We ran PET-OMAD-S (machine-learned potential) on InAl4P5 (I-4) and found that its elastic constant C44 is 51.35 GPa, its Poisson's ratio (Hill average) is 0.289, its Vickers hardness (empirical estimate) is 5.880 GPa, its longitudinal speed of sound in a polycrystal is 6.676 km/s, its transverse speed of sound in a polycrystal is 3.639 km/s and its elastic Debye temperature is 435.8 K. When trigonal Al₂O₆SnZn (P3̄m1) is calculated with rev-vdW-DF2, the elastic constant C44 is 43.41 GPa and the Poisson's ratio (Hill average) is 0.246. We ran PET-OMat-S (machine-learned potential) on tetragonal Pd₂Si (P4/nmm) and found that its elastic constant C44 is 33.08 GPa, its Poisson's ratio (Hill average) is 0.377, its longitudinal speed of sound in a polycrystal is 4.951 km/s, its transverse speed of sound in a polycrystal is 2.199 km/s and its elastic Debye temperature is 300.4 K. Measurements on Pd2Si (P-62m) find a Debye temperature of 337 K (calorimetric, low-temperature specific heat). We ran DFT-PBEsol on cubic AgLaMgY (F4̄3m) and found that its elastic constant C44 is 30.08 GPa, its Drude plasma energy (mean over directions) is 3.533 eV, its resistivity times mean free path, ρλ (mean over directions) is 14.01 10⁻¹⁶ Ω m², its Poisson's ratio (Hill average) is 0.342, its longitudinal speed of sound in a polycrystal is 3.624 km/s and its transverse speed of sound in a polycrystal is 1.775 km/s. We ran SevenNet-l3i5+D3(BJ) (machine-learned potential) on tetragonal As₂Ga₄SeSn (I4̄2m) and found that its elastic constant C44 is 16.99 GPa, its Poisson's ratio (Hill average) is 0.381, its longitudinal speed of sound in a polycrystal is 3.958 km/s, its transverse speed of sound in a polycrystal is 1.736 km/s and its elastic Debye temperature is 199.7 K. When tetragonal Ca₂HgP₂ (I4/mmm) is calculated with PET-OMat-S (machine-learned potential), the elastic constant C44 is 3.24 GPa and the Poisson's ratio (Hill average) is 0.333. We ran SOGGA on trigonal Cd₄Hg₂SeTe₅ (P3m1) and found that its elastic constant C44 is 11.02 GPa, its Poisson's ratio (Hill average) is 0.365, its longitudinal speed of sound in a polycrystal is 3.047 km/s, its transverse speed of sound in a polycrystal is 1.405 km/s and its elastic Debye temperature is 147.0 K. We ran SevenNet-0 (machine-learned potential) on tetragonal Lu₄N₃ (I4/mmm) and found that its elastic constant C44 is 65.97 GPa, its Poisson's ratio (Hill average) is 0.284, its longitudinal speed of sound in a polycrystal is 4.691 km/s, its transverse speed of sound in a polycrystal is 2.575 km/s and its elastic Debye temperature is 342.0 K. When rhombohedral BaSrTe₂ (R3m) is calculated with MACE-MPA-0 (machine-learned potential), the elastic constant C44 is 19.97 GPa, the Poisson's ratio (Hill average) is 0.246, the longitudinal speed of sound in a polycrystal is 3.392 km/s, the transverse speed of sound in a polycrystal is 1.968 km/s and the elastic Debye temperature is 188.0 K. We ran PET-MAD-S 1.6 (machine-learned potential) on rhombohedral BScSe₃ (R3̄c) and found that its elastic constant C44 is 31.78 GPa, its Poisson's ratio (Hill average) is 0.279, its longitudinal speed of sound in a polycrystal is 4.945 km/s, its transverse speed of sound in a polycrystal is 2.737 km/s and its elastic Debye temperature is 321.6 K. When rhombohedral GaIn₄N₅ (R3̄m) is calculated with PET-MAD-S 1.6 (machine-learned potential), the elastic constant C44 is 95.91 GPa, the Poisson's ratio (Hill average) is 0.301, the longitudinal speed of sound in a polycrystal is 6.157 km/s, the transverse speed of sound in a polycrystal is 3.287 km/s and the elastic Debye temperature is 478.1 K. When cubic AgCa₂In (Fm3̄m) is calculated with HSE12s, the elastic constant C44 is 31.98 GPa, the Poisson's ratio (Hill average) is 0.276, the longitudinal speed of sound in a polycrystal is 3.640 km/s, the transverse speed of sound in a polycrystal is 2.024 km/s and the elastic Debye temperature is 221.4 K.